Simulation summary

underdense amorphous InGaZnO4 of density 4.75 g/cm³, O atom (bonded to 1 In, 1 Ga and 1 Zn; to 3 In and 1 Zn without the defect; 3.37 Å from the defect) at interstitial H (charge -1; as a hydroxyl; nearest metals Zn at 2.3 Å, In at 2.6 Å, In at 2.7 Å, In at 2.8 Å and Ga at 2.9 Å) by DFT (r2SCAN) (remark: such values missed their lab check; a learned potential made the glass; metals trap two of the electrons, and in HSE06 such forms are almost never as stable as charge +1; includes a lasting rearrangement of the glass) => ¹⁷O quadrupolar coupling constant C_Q -5.17 MHz, EFG tensor asymmetry 0.71
polar orthorhombic (Pca21) ZrO2 with Al on 9.38% of the cation sites and V on 9.38% of the cation sites, stress-free, one quasi-random Zr26Al3V3O64 cell by r²SCAN+rVV10 (remark: the polar phase is strongly distorted) => Z*(Al), mean 3.38 e, Z*(Zr), mean 5.42 e, Z*(V), mean 5.52 e, Z*(O), mean -2.62 e
a-In–Ga–Zn–O with cation ratio In:Ga:Zn = 4:1:1, O atom (neighbours Ga at 1.82 Å (which has 4 O), Zn at 2.07 Å (5 O), In at 2.10 Å (6 O); 2.65 Å from the defect) at interstitial H (charge -1; as H on metal; nearest metals In at 1.7 Å, In at 2.1 Å, In at 3.1 Å, Ga at 3.2 Å and Ga at 3.4 Å) by LAK ΔSCF on r²SCAN geometries (remark: not checked against measurements; a learned potential made the glass; usually not the lowest form at this charge; without the cell's charged background, about 0.2 eV higher per unit of positive charge) => O 1s BE shift vs. mean O BE of the defect-free film -0.20 eV
α-cristobalite SiO2(101) with 4.9 single silanols per nm², etch step (*O)2SiF2 + H(g) → (*O)SiHF2 + *O• (H• breaking the Si-O back bond, from the Si side; once the site has reacted with 1 HF), 1.63 nm² cell by HSE06-D3(BJ)//r²SCAN+rVV10 (remark: not checked against measurements) => adsorption energy E_ads prior to reaction, with negative values for exothermic adsorption -0.03 eV, energy change from the separated reactants to the product 1.84 eV
Al (space group Fm-3m), cleavage fracture along a (111) sheet of C_i defects, 3.63 C per nm² or 1 per 4 primitive cells of the plane, neutral cell, cut between atomic planes 2.30 Å apart by RPBE on rescaled r²SCAN geometries (remark: not checked against measurements) => change in work of separation per C solute atom vs. the undoped crystal, without surface relaxation 0.51 eV, rigid-block cohesive strength estimated at the separation of maximum traction in r2SCAN 13.0 GPa, relative change in maximum cleavage stress with respect to the pristine crystal, estimated at the separation where the r²SCAN traction peaks 20.0 %
bare Co(0001), C atom (in CH3S; bonded to 3 H and S) of reacted MeSH (split into CH3S (on Co) and H (on Co)), coverage 1.19 per nm² by r²SCAN ΔSCF on r²SCAN+rVV10 geometries (remark: not checked against measurements; other products may be lower) => core-level C 1s binding-energy shift (relative to C bonded to 3 H and S in gaseous MeSH, after adding the adsorbate-free surface's work function) -1.64 eV, initial-state part of the C 1s shift (relative to C bonded to 3 H and S in gaseous MeSH, after adding the adsorbate-free surface's work function) 1.35 eV, final-state (screening) part of the C 1s shift (relative to C bonded to 3 H and S in gaseous MeSH, after adding the adsorbate-free surface's work function) -2.99 eV
amorphous HfO2 with 6.7 OH per nm², reaction O-H* + Hf(NMe2)4 → O-Hf(NMe2)3* + HNMe2 (Hf(NMe2)4 = tetrakis(dimethylamido)hafnium) at a full inhibitor layer of aniline (bound by aniline + OH* → C6H6N* + H2O; 4.2 per nm²), less one molecule per cell,, 1.19 nm² cell by ωB97M-V//r²SCAN+rVV10 (remark: not checked against measurements; a surface atom is drawn up, over an unknown barrier; one patch of a glass that a learned potential made) => energy change of reaction from isolated reactants to adsorbed products -0.99 eV, ΔE_rxn (separated reactants → separated products) -0.22 eV
Si (space group Fd-3m), ordered B-for-Si substitution (1 per 32 Si sites), neutral Si31B cell of symmetry I-43m, in tension along [111], other stresses relaxed by DFT (r2SCAN) => E_strain at tensile strain ε = 15% 213.0 meV atom⁻¹, E_strain at tensile strain ε = 16.2% 244.3 meV atom⁻¹, E_strain at tensile strain ε = 16.9% 260.3 meV atom⁻¹
3C-SiC (space group F-43m), vacancy of Si, net spin 0 μB at charge 0 and 1 μB at charge -1, in a metastable form at charge -1 by DFT (r2SCAN) (remark: the spin is unsure; may be a broken-symmetry spin state; such barriers missed their lab check, and real ones can be far lower) => classical activation energy for electron capture at charge 0, from the CC diagram 0.11 eV, Marcus barrier height for electron trapping at the defect with charge 0 0.11 eV, classical thermal barrier for hole capture from the 1D configuration-coordinate model, starting charge state -1 1.10 eV, Marcus-theory energy barrier to hole capture, initial charge -1 0.96 eV
ferroelectric orthorhombic phase of ZrO2 with 6.25% Ge on cation sites, the dopants filling neighbouring cation layers perpendicular to [010] one after another, stress-free, Zr30Ge2O64 cell, lowest unconstrained path found for polarization reversal in 32 formula units by DFT (PBEsol) (remark: not checked against measurements; the path passes a structure below both polar states) => polarization switching barrier 1.1 meV per formula unit
the gas-phase dissociative electron attachment e⁻ + nPr → CH3CH2CH + H⁻, parent molecule: propyl radical by r²SCAN-D4//ωB97X-D3(BJ) (remark: not checked against measurements; a ground state's spin is unsure) => thermochemical reaction threshold ΔE(0 K) 3.79 eV
pristine ruthenium (0001) substrate, Cl atom (bonded to 3 Ru of the surface) of the adsorbed product of the step MoOCl4 → MoOCl3* + Cl*, coverage 0.99 per nm² by PBEsol ΔSCF on r²SCAN+rVV10 geometries (remark: not checked against measurements; the product may have lower forms) => Cl 2p3/2 XPS chemical shift referenced to Cl bonded to Mo in the free MoOCl4 molecule after addition of the adsorbate-free surface's work function -1.69 eV
the aqueous cleavage of the In-Sb bond of InCl2(H2O)-SbH2 (a cluster model of InSb) by HBr, 3 further explicit waters, etchant at 1 mol/L, its parts already together, an alternative to the lowest path found, a path on which the metal first binds the new group by PBE0-D3(BJ)/SMD//B3LYP-D4 (remark: this method missed its lab check; the metal has fewer neighbors than in many solids, so may react far more easily than its film; the metal may hold too few waters; ωB97M-V's barriers on metals are below measured ones) => effective activation Gibbs energy at 25 °C (maximum rise above the lowest preceding minimum, reactants included) 91.0 kJ mol⁻¹
Si-C bond breaking by HF2⁻ in the water-solvated SiF3-CH3 cluster model of a low-permittivity organosilicate, no further explicit waters, etchant at 1 mol/L, associative path by r²SCAN-D4/SMD//B3LYP-D4 (remark: this method missed its lab check; no saddle was found, so a constrained structure stands in for it; in ωB97M-V/SMD it lies below a neighboring minimum, so is no barrier from that side; with so few waters the separated reactants lie too high, so the etchant seems too reactive) => Gibbs energy of activation Δ‡G for TS1 measured from the isolated reactants (formation of the Si-F bond, 25 °C) 21.7 kJ mol⁻¹
gaseous Nb(OH)2, name: dihydroxoniobium by binary-encounter-Bethe (BEB) theory on Hartree-Fock orbitals with an ωB97M-V threshold (remark: not checked against measurements; Hartree-Fock's electronic state may differ from DFT's) => 50 eV total electron ionisation (EI) cross-section 8.25 Å², 70 eV total electron ionisation (EI) cross-section 8.77 Å², 100 eV total electron ionisation (EI) cross-section 8.66 Å², 200 eV total electron ionisation (EI) cross-section 7.12 Å², 500 eV total electron ionisation (EI) cross-section 4.32 Å², 1000 eV total electron ionisation (EI) cross-section 2.66 Å²
decomposition of chemisorbed or physisorbed SiH2CH3 to surface-bound SiHCH3 and H on Co/Si-terminated CoSi(100) by harmonic transition-state theory on rev-vdW-DF2 (remark: this method missed its lab check on barriers) => lg(k_fwd/s⁻¹) at 200 °C 12.2, lg(k_fwd/s⁻¹) at 300 °C 12.4, lg(k_fwd/s⁻¹) at 400 °C 12.5, log10 of the backward rate constant in site⁻¹ s⁻¹ at 300 °C and unit coverages 11.8
N on O's site in amorphous In-Ga oxide (In:Ga = 1:1), mean over sites by HISS (remark: a learned potential made the glass; not checked against measurements, and a related check on crystals missed) => ΔE_rxn of O vacancy filling (½N2 reference, charge 0 → -1, EF = EC, negative when favored) -0.32 eV, ΔE_rxn of O vacancy filling (½N2 reference, charge +2 → -1, EF = EC, negative when favored) -1.07 eV
HCl-dosed m-ZrO2(-111), initially clean, at an uptake of 10.5 HCl nm⁻², removal of one surface atom as H2O(g), 1.33 nm² cell by RPBE//r²SCAN+rVV10 (remark: not checked against measurements; a rebuilt layer, which a real surface needn't reach; an upper bound) => minimum removal energy over the sites sampled, any ligands coming from the surface 0.50 eV
amorphous indium gallium oxide with an atomic In:Ga ratio of 1:2, In atom (bonded to 6 O; 3.64 Å from the defect) at interstitial H (charge -1; as H on metal; nearest metals In at 1.8 Å, In at 2.0 Å, Ga at 2.8 Å, In at 3.0 Å and In at 3.6 Å) by DFT (r2SCAN) (remark: not checked against measurements; a learned potential made the glass; usually not the lowest form at this charge; includes a lasting rearrangement of the glass; without the cell's charged background, about 0.2 eV higher per unit of positive charge; with the core hole its sign may differ) => initial-state contribution to the In 1s binding energy shift from the average over In atoms in the defect-free film 0.20 eV, In 1s binding energy shift without final-state effects, relative to the same atom in the absence of the defect -0.16 eV
intralayer Cu interstitial in free-standing monolayer InSe by r²SCAN+rVV10 with spin–orbit coupling (remark: depends on the cell's size; the same atoms are lower as another defect; such values missed their lab check) => charge-state transition level (−/0) referenced to the VBM 1.88 eV, charge-state transition level (−/0) under the CBM 0.17 eV, position of the 0/-1 defect transition level relative to E_vac -4.36 eV
a free-standing (100) film of 6 cation layers cut from θ (C2/m) Al2O3, indexed on a 11.8 × 2.9 × 5.6 Å cell, at -2% biaxial strain, bare by r²SCAN+rVV10 (remark: not checked against measurements) => surface energy (mean of both faces, relative to the equally strained crystal) 0.92 J m⁻², energy relative to the bulk α (corundum, R-3c) phase without strain 247.7 meV per cation, energy of the equally strained crystal that it was cut from relative to the bulk α (corundum, R-3c) phase without strain 97.6 meV per cation, magnitude of the vacuum-level offset between the two faces 0.00 eV
[TaO(OH)4(H2O)]⁻ + C2H4O2 = [Ta(C2H3O2)(OH)5]⁻ + H2O (aqueous), ligand, in any protonation state: acetate by ωB97M-V/SMD//B3LYP-D4 with 12 explicit outer waters (remark: not checked against measurements, and ωB97M-V/SMD's mean absolute error on binding constants is 1.8 log units) => logarithmic equilibrium constant log K at 25 °C 5.4, standard free energy of reaction (ΔG°_r, 25 °C) -30.8 kJ mol⁻¹
gas-phase dissociation n-C3F7OCF=CF2⁺ → CF3CF2CFOCFCF2 + F⁺, parent molecule: perfluoro(propyl vinyl ether) by ωB97M-V//ωB97X-D3(BJ) (remark: not checked against measurements) => ΔE_diss(0 K) 13.24 eV
gaseous AlF(OH)2⁺, doublet, cation of: fluorodihydroxoaluminium by ωB97X-D3(BJ) => Al–F distance 1.603 Å, distance between the central Al atom and a coordinating O atom 1.722 Å, F-Al-O bond angle 138 degrees, oxygen–aluminum–oxygen angle 84 degrees